We ran DFT-r2SCAN on Ba3SrNi2O8 (Amm2) (remark: doubtful: it includes the strain energy of another functional's geometry) and found that its energy of mixing from Ba2NiO4 and Sr2NiO4 in the I4/mmm structure is 2.873 meV/atom.